Calculated properties

Formula; Space group; System; Method; Remark; Result
amorphous phase of In-Ga-Zn-O with 5:1:6 cation stoichiometry; -; O atom (neighbours In at 2.07 Å (which has 5 O), In at 2.16 Å (6 O), In at 2.20 Å (6 O)), quenched, defect-free, sample ID 2, 1 eV broadening applied, energy calibrant: measured ZnO peak; r2SCAN with half a core hole; "not checked against measurements; a learned potential made the glass"; "peak cross-section of the O K-edge absorption (1st of 3 peaks) 1.13 Mb; peak cross-section of the O K-edge absorption (2nd of 3 peaks) 0.94 Mb; peak cross-section of the O K-edge absorption (3rd of 3 peaks) 0.37 Mb"
Zr2Al2O7 glass; -; one He atom; transition-state theory on r2SCAN+rVV10; "not checked against measurements; a learned potential made the glass; uncertain by an order of magnitude or more; a real film may be far more permeable"; "log10 of the permeability in mol/(m s Pa) (dilute gas, 25 °C, median over 5 cells) -47.7; log10 of the permeability in mol/(m s Pa) (dilute gas, 200 °C, median over 5 cells) -35.1; log10 of the permeability in mol/(m s Pa) (dilute gas, 400 °C, median over 5 cells) -28.7"
gas-phase dissociative ionization e⁻ + WCpH2 → WCpH + H⁺ + 2 e⁻; -; -; B2GP-PLYP-D3(BJ)//ωB97X-D3(BJ); "not checked against measurements; a ground state's spin is unsure"; thermochemical threshold energy at 0 K 16.43 eV
RhAl; Pm-3m; free-standing 1.52 nm diameter [110] nanowire, 58 atoms per repeat, as Al29Rh29; DFT (r2SCAN); -; "share of the bulk's bonds lost in the ideal cut (bonds of up to 3.09 Å) 18 %; share of undercoordinated atoms in the ideal cut 55 %"
amorphous In-Ga-Zn oxide (In:Ga:Zn = 10:1:1); -; "In atom (bonded to 6 O; 2.99 Å from the defect) at an O vacancy holding two H (charge 0; as two H on metals; the missing O was bonded to 3 In; nearest metals In at 1.7 Å, In at 2.3 Å, In at 2.3 Å, In at 3.1 Å and In at 3.6 Å)"; LAK on r2SCAN geometries; "such values missed their lab check, which had only other elements; a learned potential made the glass"; quadrupole coupling C_Q of ¹¹⁵In 184 MHz
reaction Al(acac)* → Al* + acac* on Al-terminated θ-CuAl2(001); -; acac: acetylacetonate; optB88-vdW//rev-vdW-DF2; "the same calculation in rev-vdW-DF2 missed its lab check; the surface itself rearranges; DFT didn't follow the whole path"; activation barrier from the adsorbed reactant 0.67 eV
indium(III) antimonide; F-43m, No. 216; Al_In at the ISF on the (111) plane, net charge 0 e; HSE06 on r2SCAN geometries (VASP); not checked against measurements; "segregation energy (on the site nearest the fault plane, negative if bound) 0.012 eV; segregation energy (on the lowest site near the fault, negative if bound) 0.002 eV"
H-terminated Si(100)-(2×1), one H per surface dimer atom; -; reaction Si-H* + BCl3 → Si-Cl* + BHCl2, 1.18 nm² supercell, gas pressure 10 Pa; transition-state theory on optB88-vdW//r2SCAN+rVV10; r2SCAN+rVV10 missed its lab check on sticking probabilities; "Arrhenius activation energy of the reaction from the adsorbed state (250 °C) 0.58 eV; log10 of the rate constant of the reaction from the adsorbed state in s⁻¹ (250 °C) 6.0; log10 of the reverse rate constant in s⁻¹ (250 °C) 5.9; log10 of the reaction probability per collision (250 °C) -6.9"